DFT results

An O atom (neighbours Ga at 1.85 Å (which has 4 O), Zn at 1.87 Å (3 O), Zn at 1.99 Å (4 O)) in amorphous InGaZnO4 of low density (5.24 g/cm³) (defect-free, quenched sample 3, 1 eV broadening, energy scale calibrated to ZnO's measured peak) was studied in LAK with a full core hole on r2SCAN geometries (remark: not checked against measurements; a learned potential made the glass), where its maximum cross-section σ$_{max}$ of the 1st of 3 O K-edge absorption peaks equals 1.27 Mb, its oxygen K-edge photoabsorption cross section at peak 2 of 3 equals 0.58 Mb and its photoabsorption cross-section σ at the 3rd of 3 O K-edge peaks equals 0.43 Mb.